We ran r²SCAN+U on MgNiSiO4 (#74) and found that its calculated energy gap is 3.79 eV.
When MgGaO(PO4) (C2/m) is calculated with HSE06, the calculated energy gap is 6.02 eV.
When the lithium europium arsenide LiEuAs (#187) is calculated with r²SCAN+rVV10, the calculated energy gap is 0.00 eV.
When the magnesium tin fluoride MgSn2F6 (#15) is calculated with PBE, the calculated energy gap is 4.11 eV.
When the silver iron selenide AgFe3Se5 (#1) is calculated with HSE06, the calculated energy gap is 1.56 eV.
We ran r2SCAN on the chromium vanadium sulfide Cr3VS6 (#146) and found that its calculated energy gap is 0.47 eV.
We ran HSE06 on BZT (Ba3ZnTa2O9) and found that its calculated energy gap is 5.03 eV.
We ran r2SCAN on the barium platinum antimonide BaPt2Sb2 (#12) and found that its calculated energy gap is 0.00 eV. Experiment gives BaPt2Sb2 (C2/m) a band gap of 0 eV (monoclinic variant of CaBe2Ge2 type, a metal, no gap).
When intermetallic Sc2RhIn8 (#123) is calculated with r2SCAN, the calculated energy gap is 0.00 eV.
When intermetallic TbMg7 (#229) is calculated with PBE (remark: 4f levels left out), the calculated energy gap is 0.00 eV.
When the rubidium aluminum tungsten oxide RbAlW2O8 (#2) is calculated with HSE06, the calculated energy gap is 5.61 eV.
We ran r²SCAN+rVV10 on CaLaCuSe2S (#63) and found that its calculated energy gap is 1.15 eV.
We ran r²SCAN+rVV10 on the potassium silver manganese selenide KAgMn3Se4 (#35) and found that its calculated energy gap is 1.59 eV.
When the titanium tungsten phosphide TiWP (#189) is calculated with PBE, the calculated energy gap is 0.00 eV.
We ran PBE on the rubidium manganese telluride Rb2Mn3Te4 (#72) and found that its calculated energy gap is 1.25 eV.
When intermetallic CsMgBi (#129) is calculated with HSE06, the calculated energy gap is 1.03 eV.